First-principles data

compound & space group & system & experiment & functional & remark & result \\
\hline
In4Ga2Se5S & P3m1 & - & - & B3PW91 & - & computed VBM–CBM gap 1.54 eV \\
SrZrSb & I4/mmm & - & - & r2SCAN & - & computed VBM–CBM gap 0.00 eV \\
BaMg2Cu3 & P4/mmm & - & - & HSE06 & - & N(E) within ~0.2 eV of E_F 0.345 states/eV per atom \\
InSbTe3 & P3m1 & - & - & r2SCAN+SOC & - & computed VBM–CBM gap 0.00 eV \\
C7H3ClN2O2 & P-1 & +0.75% (001) biaxial strain & - & r2SCAN+D3(BJ) & - & harmonic mean of the directional hole effective masses 3.539 mₑ; strain-induced change in total energy 0.086 meV atom⁻¹; avg. in-plane stress (+ = tension) 0.137 GPa \\
Ni2PdIn2 & P3m1 & - & - & PET-OMat-S (machine-learned potential) & - & compression modulus 106 GPa \\
Na4CdAs2 & R-3m & +2.4% biaxial strain in the (0001) plane, other dimensions held & - & TASK & - & computed VBM–CBM gap 1.94 eV \\
Mo16AgAu & C2/m & - & - & SOGGA & - & N(E) within ~0.4 eV of E_F 0.868 states/eV per atom \\
CoInRu4 & Pm & - & - & MACE-MPA-0 (machine-learned potential) & without LO-TO splitting & highest-frequency Γ mode without LO–TO splitting 235 cm^-1 \\
D03 Fe3Al & - & uniaxially strained by -2.4% along [111] & - & PBEsol+DMFT & - & largest lasting magnetic moment of any d shell in the paramagnetic regime 2.183 Bohr magnetons; largest equal-time local magnetic moment of any d shell 2.519 Bohr magnetons \\
Sb2Te3 & I41md & - & Sb2Te3 (rhombohedral, R-3m): formation enthalpy = -56.5 kJ/mol, or -0.117 eV/atom (298 K) & r2SCAN & doubtful: it relaxed to a cell whose proportions differ from the given one's by over 8% & enthalpy of formation 0.06 eV/atom \\
In4GaP4As & I-4m2 & - & - & r2SCAN & - & lowest zone-centre optic mode frequency (negative when imaginary) 48.43 cm^-1 \\
Ag5FI4 & I4/mmm & - & - & PET-MAD-S 1.6+D3(BJ) (machine-learned potential) & without LO-TO splitting & highest-frequency Γ mode without LO–TO splitting 199 cm^-1 \\
LaPdAuSn2 & P4/nmm & uniaxially strained by +1.5% along [110] & - & MVS & - & N(E) within ~0.2 eV of E_F 0.380 states/eV per atom \\
NbRuCo4 & F-43m & +0.75% (111) biaxial strain & - & PBEsol & - & strain-induced change in total energy 1.535 meV atom⁻¹; avg. in-plane stress (+ = tension) 3.100 GPa \\
TaMo3S7Te & P3m1 & - & - & LDA & doubtful: it includes the strain energy of another functional's geometry & enthalpy of formation -1.00 eV/atom \\
TaNbPd6 & P-6m2 & +2% (11-20) biaxial strain, out-of-plane dimension fixed & - & r2SCAN+SOC & - & N(E) within ~0.2 eV of E_F 0.496 states/eV per atom \\
TiMoRuIr5 & Pmm2 & - & - & PET-OMAD-S (machine-learned potential) & - & compression modulus 310 GPa \\
InLiO2 & P63/mmc & - & - & HSE06 & - & ρ 4.758 g cm⁻³; average nearest-neighbour interatomic distance 1.873 angstrom; cell parameter a 3.287 angstrom; unit-cell parameter c 11.47 angstrom; average distance from the In site to its 6 nearest neighbors 2.195 angstrom \\
KAuCdTe2 & P2/c & - & - & PET-MAD-S 1.6 (machine-learned potential) & - & compression modulus 17 GPa \\
Hf2TiTe6 & C2/m & -1% (100) biaxial strain & - & HSE06+D3(BJ) & - & computed VBM–CBM gap 0.00 eV \\
Pb2CdSnS4 & R-3m & - & - & SevenNet-l3i5 (machine-learned potential) & - & enthalpy of formation -0.49 eV/atom \\
La3Cd4 & Immm & with the lattice vectors of La3Ga4 & - & PBEsol & - & N(E) within ~0.2 eV of E_F 1.374 states/eV per atom \\
Heusler Co2MnGa & - & uniaxial [110] strain of -2.4%, laterally clamped & unstrained Co2MnGa (L21, Fm-3m): ordered moment = 3 μB (for Mn) & PBEsol & - & N(E) within ~0.2 eV of E_F 0.527 states/eV per atom; average v_F 1.912 10⁵ m/s; spin polarization near the Fermi level 78.87 %; highest spin moment of any atom 2.618 Bohr magnetons; MAE (positive for easy axis) -0.003 meV atom⁻¹; MAE per unit volume (positive for easy-axis anisotropy) -0.040 MJ/m³ \\
LaFe2Ga & P63/mmc & with the lattice vectors of LaFe2Si & - & WC & - & net spin moment 0.81 μB/atom \\
CaHOBr & P63mc & - & - & r2SCAN & - & ρ 3.273 g cm⁻³; average nearest-neighbour interatomic distance 1.771 angstrom; cell parameter a 3.935 angstrom; unit-cell parameter c 10.37 angstrom; average distance from the Ca site to its 3 nearest neighbors 2.356 angstrom \\
Ti2MnIn & P4/mmm & - & - & MACE-MPA-0 (machine-learned potential) & doubtful: it relaxed to a cell whose proportions differ from the given one's by over 8% & average volume per atom 16.1 Å3/atom \\
Au2Co2TeO6 & C2/m & - & - & optB86b-vdW+SOC & - & net spin moment 0.54 μB/atom \\
BaGe3O4 & P-62c & +2.4% biaxial strain in the (10-10) plane, other dimensions held & - & PBEsol & - & computed VBM–CBM gap 2.17 eV \\
ZnPbSeTe & P3m1 & with the lattice vectors of ZnHgSeTe & - & HSE06 & - & computed VBM–CBM gap 0.68 eV \\
chalcopyrite ZnSiAs2 & - & -3.6% (110) biaxial strain & - & r2SCAN & - & average volume per atom 20.4 Å3/atom \\
MgZnSnO4 & Cm & - & - & WC & doubtful: it includes the strain energy of another functional's geometry & enthalpy of formation -1.91 eV/atom \\